Simulation summary

NaAg3I4 (space group P-43m)
functional: DFT-PBEsol
alloy formation enthalpy from the F$\bar{4}$3m parent compounds AgI and NaI: 6.807 meV per atom